Computed values

Crystal  Symmetry  Functional  Result
PbAtBr₂  C2/m  r²SCAN+rVV10  field gradient Vzz (Pb) -5.30 ×10²¹ V/m²; field gradient's asymmetry (Pb) 0.50; field gradient Vzz (At) 271 ×10²¹ V/m²; field gradient's asymmetry (At) 0.20
AgSeF5  Pnma  HSE06  calculated band gap 5.25 eV
CaLa₂Au₆  P6/mmm  r2SCAN  permittivity at 633 nm (ε1) -6.4; permittivity at 633 nm (ε2) 9.1
NaCr₅S₈  Cm  r2SCAN  nearest neighbours (Cr–S) 2.33 Å; nearest neighbours (Na–S) 3.06 Å
NaOsOCl4  C2/m  r²SCAN+rVV10  hole mass (along b) 0.26 m_e; hole mass (at 6° from [101]) 25 m_e; hole mass (at 21° from c) 48 m_e
Sc₄Ga₃Si  Pmm2  r2SCAN  mean Bader basin volume (Sc) 12.5 Å³; mean Bader basin volume (Ga) 26.2 Å³; mean Bader basin volume (Si) 27.2 Å³
Sc₂AuSi₃  Fmmm  r2SCAN  energy of formation -0.65 eV per atom
Y₃Bi₂As  P3̄m1  r²SCAN+rVV10  plasma frequency 2.37 eV; rms Fermi velocity 6.91 ×10⁵ m/s; resistivity times mean free path 60.9 ×10⁻¹⁶ Ω m²; lowest plasma frequency 2.23 eV; highest plasma frequency 2.44 eV; resistivity times mean free path along best axis 58.1 ×10⁻¹⁶ Ω m²
Ba₂CaO₂I₂  I4/mmm  r²SCAN+rVV10  energy of formation -2.66 eV per atom
Sc₇Ni₂S₂  Imm2  r2SCAN  elastic constant (C11) 149 GPa; elastic constant (C12) 65.5 GPa; elastic constant (C13) 63.6 GPa; elastic constant (C22) 165 GPa; elastic constant (C23) 52.5 GPa; elastic constant (C33) 124 GPa
LiTlTcBr₆  P3̄1c  r²SCAN+rVV10  nearest neighbours (Tc–Br) 2.52 Å; nearest neighbours (Li–Br) 2.69 Å; nearest neighbours (Tl–Br) 3.21 Å
PtInTeO₆  P4₂nm  r2SCAN  density 8.05 g/cm³